crystal & symmetry & case & theory & remark & result \\
\hline
rocksalt lead selenide & Fm-3m, no. 225 & P on the Pb site & r²SCAN+rVV10 with HSE06 band edges & this method missed its lab check & q$_{max}$ (stable charge states) 1 e; lowest stable charge state 0.00 e \\
amorphous oxide of Ga and Zn in the atomic ratio 1:1 & - & O atom (bonded to 2 Ga and 1 Zn; 2.86 Å from the defect) at interstitial H (charge -1; as H on metal; nearest metals Zn at 1.6 Å, Zn at 1.7 Å, Ga at 3.2 Å, Ga at 3.2 Å and Ga at 3.5 Å) & HSE06 on r²SCAN geometries & such values missed their lab check; a learned potential made the glass; usually not the lowest form at this charge; includes a lasting rearrangement of the glass & ¹⁷O quadrupolar coupling constant C_Q 5.98 MHz \\